WMo3S8 (Imm2), +1.6% biaxial strain in the (010) plane, other dimensions held / vdW-DF-cx / me* 0.64 m_e
SnMoS2Se2 (P2/m) / GGA-PBEsol (remark: doubtful: it includes the strain energy of another functional's geometry) / heat of formation -0.45 eV atom⁻¹
K2TlBiCl6 (Fm-3m) / AM05 / theoretical bandgap energy 1.97 eV
TiSSe (P3m1), on the lattice of HfSSe / optB88-vdW (remark: without LO-TO splitting) / maximum zone-center phonon frequency (no LO-TO splitting) 291 cm-1